Computed values

- Rb2FeF6 in C2/m, No. 12: r²SCAN+U crystal density 4.00 g/cm³, decomposition energy ΔE_d (compound minus competing phases) -29 meV/atom
- TlPbCl3 in Cmcm, No. 63: r²SCAN+rVV10 crystal density 5.74 g/cm³, decomposition energy ΔE_d (compound minus competing phases) 32 meV/atom, cohesive energy (E_coh) 3.22 eV/atom